First-principles data

Calculations on hexagonal BaPt₆B₂ [P6/mmm, #191] with r2SCAN yield a number of 5p electrons per barium atom in filled states of 6.0, a centroid of the occupied Ba 5p PDOS (EF = 0) of -12.52 eV, a number of 5d electrons per platinum atom in filled states of 9.0, a centroid of the occupied Pt 5d PDOS (EF = 0) of -3.27 eV, a number of 2p electrons per boron atom in filled states of 2.5 and a centroid of the occupied B 2p PDOS (EF = 0) of -5.16 eV.
With r2SCAN, we obtain for BaThF6 [P-1] a number of 2p electrons per fluorine atom in filled states of 5.6 and a normalized first moment of the occupied F 2p projected density of states about the VBM of -1.18 eV.
With r2SCAN, we obtain for cubic NbFeCoZn [F-43m, #216] a number of 3d electrons per zinc atom in filled states of 9.9 and a centroid of the occupied Zn 3d PDOS (EF = 0) of -7.12 eV.
Calculations on La2FePdO6 [C2/m] with r2SCAN+U yield a number of 4d electrons per palladium atom in filled states of 8.2, a normalized first moment of the occupied Pd 4d projected density of states about the VBM of -3.61 eV, a number of 2p electrons per oxygen atom in filled states of 4.9 and a normalized first moment of the occupied O 2p projected density of states about the VBM of -3.59 eV.
Calculations on monoclinic NiPtGe₂ [P2₁/m, #11] with r2SCAN yield a number of 4p electrons per germanium atom in filled states of 2.8 and a centroid of the occupied Ge 4p PDOS (EF = 0) of -4.34 eV.
With r2SCAN, we obtain for monoclinic La₆Ni₂Ru [P2₁/c, #14] a number of 4d electrons per ruthenium atom in filled states of 7.4 and a centroid of the occupied Ru 4d PDOS (EF = 0) of -2.29 eV.
With r2SCAN+U, we obtain for MnTaNbO6 [P21212] a number of 2p electrons per oxygen atom in filled states of 4.9 and a normalized first moment of the occupied O 2p projected density of states about the VBM of -3.67 eV.
With r2SCAN+rVV10, we obtain for cubic cesium lead bromide [Pm-3m, #221] a number of 5p electrons per cesium atom in filled states of 6.0, a normalized first moment of the occupied Cs 5p projected density of states about the VBM of -8.52 eV, a number of 6s electrons per lead atom in filled states of 1.9, a normalized first moment of the occupied Pb 6s projected density of states about the VBM of -7.30 eV, a number of 6p electrons per lead atom in filled states of 1.5 and a number of 4p electrons per bromine atom in filled states of 5.5.
Calculations on Ba2ZnGe2 [C2/m] with r2SCAN yield a number of 5p electrons per barium atom in filled states of 6.0, a centroid of the occupied Ba 5p PDOS (EF = 0) of -14.10 eV, a number of 3d electrons per zinc atom in filled states of 10, a centroid of the occupied Zn 3d PDOS (EF = 0) of -7.57 eV, a number of 4s electrons per germanium atom in filled states of 1.7 and a centroid of the occupied Ge 4s PDOS (EF = 0) of -8.21 eV.
With r2SCAN, we obtain for rhombohedral Ba₂PdGaAl₆ [R-3m, #166] a number of 5p electrons per barium atom in filled states of 6.0, a centroid of the occupied Ba 5p PDOS (EF = 0) of -14.29 eV, a number of 4d electrons per palladium atom in filled states of 9.4, a centroid of the occupied Pd 4d PDOS (EF = 0) of -4.70 eV, a number of 4s electrons per gallium atom in filled states of 1.1 and a centroid of the occupied Ga 4s PDOS (EF = 0) of -6.42 eV.
Calculations on NbCrCo [Imma] with r2SCAN yield a number of 4d electrons per niobium atom in filled states of 4.3, a centroid of the occupied Nb 4d PDOS (EF = 0) of -2.29 eV, a number of 3d electrons per chromium atom in filled states of 5.2, a centroid of the occupied Cr 3d PDOS (EF = 0) of -2.15 eV, a number of 3d electrons per cobalt atom in filled states of 7.7 and a centroid of the occupied Co 3d PDOS (EF = 0) of -2.51 eV.
Calculations on tetragonal La₂Pd₃CuGe₄ [P-4m2, #115] with r2SCAN yield a number of 5d electrons per lanthanum atom in filled states of 2.1, a centroid of the occupied La 5d PDOS (EF = 0) of -2.48 eV, a number of 4f electrons per lanthanum atom in filled states of 0.2, a centroid of the occupied La 4f PDOS (EF = 0) of -1.86 eV, a number of 4d electrons per palladium atom in filled states of 9.2 and a centroid of the occupied Pd 4d PDOS (EF = 0) of -3.69 eV.
With r2SCAN+rVV10, we obtain for triclinic C₁₀H₂₂Cl₂N₂O₄ [P-1, #2] a number of 2p electrons per carbon atom in filled states of 2.8, a normalized first moment of the occupied C 2p projected density of states about the VBM of -4.56 eV, a number of 1s electrons per hydrogen atom in filled states of 0.6, a normalized first moment of the occupied H 1s projected density of states about the VBM of -5.16 eV, a number of 2p electrons per oxygen atom in filled states of 4.7 and a normalized first moment of the occupied O 2p projected density of states about the VBM of -2.36 eV.
With r2SCAN, we obtain for hexagonal Y₅NiPb₃ [P6₃/mcm, #193] a number of 6p electrons per lead atom in filled states of 3.2 and a centroid of the occupied Pb 6p PDOS (EF = 0) of -2.16 eV.
Calculations on trigonal Sc₃CNS [P-3m1, #164] with r2SCAN yield a number of 3p electrons per sulfur atom in filled states of 4.8 and a centroid of the occupied S 3p PDOS (EF = 0) of -3.97 eV.
Calculations on cubic LaPd₄Ag [F-43m, #216] with r2SCAN yield a number of 4d electrons per silver atom in filled states of 9.8 and a centroid of the occupied Ag 4d PDOS (EF = 0) of -4.18 eV.
With r2SCAN, we obtain for Ti2WCo [P4/mmm] a number of 3d electrons per titanium atom in filled states of 2.9, a centroid of the occupied Ti 3d PDOS (EF = 0) of -1.85 eV, a number of 5d electrons per tungsten atom in filled states of 5.2, a centroid of the occupied W 5d PDOS (EF = 0) of -1.97 eV, a number of 3d electrons per cobalt atom in filled states of 7.8 and a centroid of the occupied Co 3d PDOS (EF = 0) of -2.26 eV.
Calculations on hexagonal Hf₆AuAl₂ [P-62m, #189] with r2SCAN yield a number of 5d electrons per hafnium atom in filled states of 3.1, a centroid of the occupied Hf 5d PDOS (EF = 0) of -1.67 eV, a number of 5d electrons per gold atom in filled states of 9.3, a centroid of the occupied Au 5d PDOS (EF = 0) of -6.08 eV, a number of 3p electrons per aluminum atom in filled states of 2.4 and a centroid of the occupied Al 3p PDOS (EF = 0) of -2.39 eV.
Calculations on K3Y3TeS8 [R-3m] with r2SCAN+rVV10 yield a number of 3p electrons per sulfur atom in filled states of 4.9 and a normalized first moment of the occupied S 3p projected density of states about the VBM of -1.85 eV.
With r2SCAN, we obtain for trigonal KSbTeO₆ [P312, #149] a number of 3p electrons per potassium atom in filled states of 6.0, a normalized first moment of the occupied K 3p projected density of states about the VBM of -9.90 eV, a number of 5s electrons per antimony atom in filled states of 0.7, a normalized first moment of the occupied Sb 5s projected density of states about the VBM of -7.41 eV, a number of 5p electrons per antimony atom in filled states of 1.1 and a normalized first moment of the occupied Sb 5p projected density of states about the VBM of -3.92 eV.
With r2SCAN, we obtain for hexagonal TlAgSO₄ [P6₃, #173] a number of 6s electrons per thallium atom in filled states of 1.9, a normalized first moment of the occupied Tl 6s projected density of states about the VBM of -2.86 eV, a number of 6p electrons per thallium atom in filled states of 0.5, a normalized first moment of the occupied Tl 6p projected density of states about the VBM of -4.11 eV, a number of 4d electrons per silver atom in filled states of 9.9 and a normalized first moment of the occupied Ag 4d projected density of states about the VBM of -1.16 eV.
With r2SCAN+rVV10, we obtain for triclinic C₆H₁₀N₂₀O₆ [P-1, #2] a number of 2p electrons per nitrogen atom in filled states of 3.2 and a normalized first moment of the occupied N 2p projected density of states about the VBM of -5.56 eV.
With r2SCAN+rVV10, we obtain for monoclinic Rb₃Bi₂PuS₆ [C2/m, #12] a number of 5f electrons per plutonium atom in filled states of 5.3, a normalized first moment of the occupied Pu 5f projected density of states about the VBM of -0.56 eV, a number of 3p electrons per sulfur atom in filled states of 4.8 and a normalized first moment of the occupied S 3p projected density of states about the VBM of -2.73 eV.
With r2SCAN+U, we obtain for orthorhombic CdZnNi₂F₈ [Cmmm, #65] a number of 4d electrons per cadmium atom in filled states of 9.9, a normalized first moment of the occupied Cd 4d projected density of states about the VBM of -5.43 eV, a number of 3d electrons per zinc atom in filled states of 10, a normalized first moment of the occupied Zn 3d projected density of states about the VBM of -3.16 eV, a number of 3d electrons per nickel atom in filled states of 8.1 and a normalized first moment of the occupied Ni 3d projected density of states about the VBM of -1.65 eV.